Crystal	Space group	Method	Result
Nb₅Te₄	I4/m, tetragonal	SOGGA11	N(E) within ~0.2 eV of E_F 0.623 states/eV per atom
Al₃In₂As₂Sb₃	Cm, monoclinic	DFT-HSE06	theoretical bandgap energy 1.28 eV